Calculated properties

1. Mn3FeNi2 [P4/mmm, no. 123]: HSE06 (remark: doubtful: it relaxed to a cell whose proportions differ from the given one's by over 8%) calculated E_g 0.0 eV
2. InPbO3 [P-31m, no. 162]: r²SCAN calculated E_g 0.0 eV
3. HgMg3Te3Se [R3m, no. 160]: HSE06 calculated E_g 2.0 eV
4. dititanium oxide [Pnnm, no. 58]: HSE06 calculated E_g 0.0 eV
5. lithium potassium tungstate [I-4, no. 82]: HSE06 calculated E_g 6.7 eV
6. InAl3P4 [Pmm2, no. 25]: HSE06 calculated E_g 2.2 eV
7. SrBi2O4 [C2/m, no. 12], +1% uniaxial strain along [001]: HSE06+D3(BJ) calculated E_g 3.7 eV
8. Au4GeBi2S [I-42m, no. 121], on the lattice of In4GeBi2S: HISS calculated E_g 0.0 eV